DFT results

DFT-HSE06 gives the (10-10) face of Mg₃La₃Au₂In in P-62m (13.1 Å thick) a density of states within about 0.2 eV of the Fermi level of 0.618 states/eV per atom.
DFT-HSE06 gives Ir4Cu in I4/m a density of states within about 0.2 eV of the Fermi level of 0.650 states/eV per atom.
DFT-r2SCAN predicts that the (001) surface of CuIn2Sb2 in P21/c (5.6 Å film) (remark: doubtful) has a density of states within about 0.2 eV of the Fermi level of 0.260 states/eV per atom.
DFT-PBEsol gives the (110) face of HfPdAgIn in F-43m (4.7 Å thick) a density of states within about 0.2 eV of the Fermi level of 0.683 states/eV per atom.
HISS gives Zr5Ru4Ni in P4/mmm a density of states within about 0.2 eV of the Fermi level of 0.469 states/eV per atom.
DFT-PBEsol predicts that BaLaAl₂Ge₂ in P-3m1 has a density of states within about 0.2 eV of the Fermi level of 0.445 states/eV per atom, a shear modulus (Hill average) of 45.66 GPa, a Young's modulus (Hill average) of 109.6 GPa, an elastic constant C11 of 136.8 GPa, an elastic constant C12 of 36.96 GPa and an elastic constant C13 of 32.95 GPa.
r2SCAN+SOC gives Au4Cu in I4/mmm a density of states within about 0.2 eV of the Fermi level of 0.271 states/eV per atom.
DFT-r2SCAN predicts that the (11-20) surface of Hf3ZrBi2P2 in P3m1 (9.5 Å film) has a density of states within about 0.2 eV of the Fermi level of 0.410 states/eV per atom.
PBEsol+SOC predicts that the (100) face of UBN in Cmcm (3.5 Å thick) has a density of states within about 0.2 eV of the Fermi level of 2.690 states/eV per atom.
optPBE-vdW gives the (11-20) face of SrNiCuSi in R3m (6.1 Å thick) a density of states within about 0.2 eV of the Fermi level of 0.749 states/eV per atom.
DFT-r2SCAN gives the (11-20) face of Ag₃Cu in P-6m2 (8.4 Å thick) a density of states within about 0.2 eV of the Fermi level of 0.268 states/eV per atom.
rev-vdW-DF2 predicts that a film with its surfaces parallel to the (100) planes of Y₄Ru₃Ni (film thickness ~7 Å, {110}-oriented with respect to the parent cubic axes) has a density of states within about 0.2 eV of the Fermi level of 1.038 states/eV per atom.
HSE03+SOC gives NiSbAs in Pmn2₁ a density of states within about 0.2 eV of the Fermi level of 0.340 states/eV per atom.
WC gives the (11-20) surface of RuCoCu2Al6 in P3m1 (6.1 Å film) a density of states within about 0.2 eV of the Fermi level of 0.550 states/eV per atom.
rev-vdW-DF2 gives the (110) face of MgYCu₂ in Fm-3m (11.6 Å thick) a density of states within about 0.2 eV of the Fermi level of 0.806 states/eV per atom.
DFT-PBEsol gives the (110) surface of Ta3Nb2W5 in P2/m (9.5 Å film) (remark: doubtful) a density of states within about 0.2 eV of the Fermi level of 0.839 states/eV per atom.
DFT-r2SCAN gives the (001) face of Cu₄MnSe₄ in I-42m (22.2 Å thick) a density of states within about 0.2 eV of the Fermi level of 0.470 states/eV per atom, a spin polarisation near the Fermi level of 56.28 % and a largest spin moment on one atom of 3.864 μB.
DFT-HSE06 predicts that Ti₅Cu in Cmmm has a density of states within about 0.2 eV of the Fermi level of 0.806 states/eV per atom.
DFT-PBEsol gives the (110) face of L21 HoAu₂In (4.9 Å thick) (remark: doubtful) a density of states within about 0.2 eV of the Fermi level of 1.389 states/eV per atom.
DFT-PBEsol gives the (110) surface of Ag2TeS in Cmc21 (12.2 Å film) a density of states within about 0.2 eV of the Fermi level of 0.156 states/eV per atom.
DFT-PBEsol gives a film with its surfaces parallel to the (101) planes of Nb₈Ru (film thickness ~9 Å, {310}-oriented with respect to the parent cubic axes, Ta in place of the outermost Nb) a density of states within about 0.2 eV of the Fermi level of 1.011 states/eV per atom.
BLYP gives Mg₂ScPd₂ in P-3m1 a density of states within about 0.2 eV of the Fermi level of 0.559 states/eV per atom.
DFT-r2SCAN gives Ti2Nb5Mo in I4/mmm a density of states within about 0.2 eV of the Fermi level of 1.464 states/eV per atom.
DFT-HSE06 predicts that Ti3Sn in Cmcm has a density of states within about 0.2 eV of the Fermi level of 0.647 states/eV per atom.